Computed values

[LAK + Boltzmann transport with a constant mean free path] Ta4Pd3Te16 in C2/m, r2SCAN structure, axes b < c < a (remark: not checked against measurements; without dispersion, so weakly bound layers or chains may lie too far apart): [ρ(B) − ρ(0)]/ρ(0) (orbital, B ⊥ J, mean of three axes, Bλ = 100 T nm) = 2.5 %, [ρ(B) − ρ(0)]/ρ(0) (orbital, B ⊥ J, mean of three axes, Bλ = 1000 T nm) = 63 %, orbital Δρ_∥/ρ_0 averaged over three axes at Bℓ = 100 T·nm = 1.7 %, orbital Δρ_∥/ρ_0 averaged over three axes at Bℓ = 1000 T·nm = 41 %
[r2SCAN + Boltzmann transport with a constant mean free path] Mg2Pd in Fd-3m, cell and coordinates from the r²SCAN meta-GGA (remark: not checked against measurements): [ρ(B) − ρ(0)]/ρ(0) (orbital, B ⊥ J, mean of three axes, Bλ = 100 T nm) = 11 %, [ρ(B) − ρ(0)]/ρ(0) (orbital, B ⊥ J, mean of three axes, Bλ = 1000 T nm) = 190 %, orbital Δρ_∥/ρ_0 averaged over three axes at Bℓ = 100 T·nm = 5.7 %, orbital Δρ_∥/ρ_0 averaged over three axes at Bℓ = 1000 T·nm = 52 %